Calculated properties

| Compound | Space group | Method | Formation energy [eV/atom] |
|---|---|---|---|
| RbMgAsI6 | P312 | r²SCAN+rVV10 | -0.8 |
| RbNi2F6 | Fd-3m | r²SCAN+U | -2.3 |